First-principles data

Formula; Symmetry; Functional; Result; expt.
SnPbSi2O8; Cmmm, #65; DFT (r2SCAN); "density 6.852 g/cc; mean nearest-neighbour (NN) spacing 1.843 Å; a-axis lattice constant 6.331 Å; b lattice parameter 6.519 Å; lattice parameter c 5.990 Å; ⟨d⟩ from the Pb site to its 6 NNs 2.124 Å"; -
SrTa2S5O; Cm, #8; DFT (r2SCAN); "density 5.161 g/cc; mean nearest-neighbour (NN) spacing 2.284 Å; a-axis lattice constant 6.269 Å; b lattice parameter 10.26 Å; lattice parameter c 6.286 Å; conventional-cell β 94.93 deg"; -
ordered YSc0.5Al0.5N2; R3m, #160; DFT (r2SCAN); "density 5.187 g/cc; mean nearest-neighbour (NN) spacing 2.282 Å; a-axis lattice constant 3.267 Å; lattice parameter c 31.76 Å; ⟨d⟩ from the Al site to its 6 NNs 2.190 Å"; -
Sr2SiO4; Fddd, #70; DFT (r2SCAN); "density 4.200 g/cc; mean nearest-neighbour (NN) spacing 1.882 Å; a-axis lattice constant 6.404 Å; b lattice parameter 10.19 Å; lattice parameter c 12.96 Å; average distance from Si to its 4 nearest neighbors 1.645 Å"; Sr2SiO4 (phase not stated): density 4.5 g/cm³
LuGa2N3; Imm2, #44; hybrid DFT (HSE06); "density 7.568 g/cc; mean nearest-neighbour (NN) spacing 1.987 Å; a-axis lattice constant 3.326 Å; b lattice parameter 10.09 Å; lattice parameter c 4.663 Å; ⟨d⟩ from the Ga site to its 4 NNs 1.972 Å"; -
Ba3Br2Cl4; Amm2, #38; DFT (r2SCAN); "density 4.152 g/cc; mean nearest-neighbour (NN) spacing 3.166 Å; a-axis lattice constant 4.726 Å; b lattice parameter 14.70 Å; lattice parameter c 8.219 Å; average distance from Br to its 4 nearest neighbors 3.229 Å"; -
InC3O6H3; R3m; DFT (r2SCAN); "density 3.585 g/cc; mean nearest-neighbour (NN) spacing 1.257 Å; a-axis lattice constant 10.04 Å; lattice parameter c 3.973 Å; ⟨d⟩ from the In site to its 9 NNs 2.398 Å"; -
ScNbO4; C2/c; DFT (r2SCAN); "density 5.094 g/cc; mean nearest-neighbour (NN) spacing 1.928 Å; a-axis lattice constant 6.863 Å; b lattice parameter 10.56 Å; lattice parameter c 4.954 Å; conventional-cell β 132.8 deg"; -
RuW2N3; Cm, #8; DFT (r2SCAN); "density 13.27 g/cc; mean nearest-neighbour (NN) spacing 2.053 Å; a-axis lattice constant 7.225 Å; b lattice parameter 2.824 Å; lattice parameter c 6.278 Å; conventional-cell β 93.83 deg"; -
BaSrZnGa; R3m, #160; DFT (r2SCAN); "density 4.008 g/cc; mean nearest-neighbour (NN) spacing 2.988 Å; a-axis lattice constant 4.465 Å; lattice parameter c 25.92 Å; ⟨d⟩ from the Ga site to its 3 NNs 2.578 Å"; -
ordered Cd0.5Zn0.5I1.5Br0.5; P1, #1; rVV10; "density 4.668 g/cc; mean nearest-neighbour (NN) spacing 2.619 Å; a-axis lattice constant 5.678 Å; b lattice parameter 6.859 Å; lattice parameter c 7.265 Å; ⟨d⟩ from the Cd site to its 4 NNs 2.809 Å"; -
Ti2RuPtGa2; P-6m2, #187; DFT (r2SCAN); "density 9.909 g/cc; mean nearest-neighbour (NN) spacing 2.538 Å; a-axis lattice constant 4.377 Å; lattice parameter c 5.368 Å; ⟨d⟩ from the Ru site to its 11 NNs 2.722 Å"; -
MgZnSn; P6_3/mmc, #194; DFT (r2SCAN); "density 5.653 g/cc; mean nearest-neighbour (NN) spacing 2.869 Å; a-axis lattice constant 4.825 Å; lattice parameter c 6.072 Å; ⟨d⟩ from the Mg site to its 12 NNs 3.150 Å"; -
ordered Ti1.5Zr1.5MoC4; P3m1, #156; DFT (r2SCAN); "density 5.146 g/cc; mean nearest-neighbour (NN) spacing 2.038 Å; a-axis lattice constant 3.473 Å; lattice parameter c 21.79 Å; ⟨d⟩ from the Zr site to its 4 NNs 2.168 Å"; -
ordered Mg0.4Zn0.6O; Cm, #8; hybrid DFT (HSE06); "density 4.537 g/cc; mean nearest-neighbour (NN) spacing 1.970 Å; a-axis lattice constant 10.69 Å; b lattice parameter 3.235 Å; lattice parameter c 7.905 Å; conventional-cell β 119.6 deg"; -
Ga4InAl2N7; R3m, #160; DFT (r2SCAN); "density 6.809 g/cc; mean nearest-neighbour (NN) spacing 2.098 Å; a-axis lattice constant 2.991 Å; lattice parameter c 51.55 Å; ⟨d⟩ from the Ga site to its 6 NNs 2.112 Å"; -